C on O's site with added H near the interface of amorphous Al2O3 on bixbyite In2O3(001) (6.2 Å into the bixbyite In2O3 from interface 1) was studied in TASK (remark: one site in one model; shallow levels aren't counted; the passivant doesn't stay bonded at the defect; includes a wider rearrangement of the stack; its depth differs with its charge), where its stable defect charge at E_F = 0, with E_F measured from the VBM of bixbyite In2O3 equals 7 e and its ground-state defect charge q for ε_F at the conduction-band minimum of In2O3 (bixbyite) equals -1 e.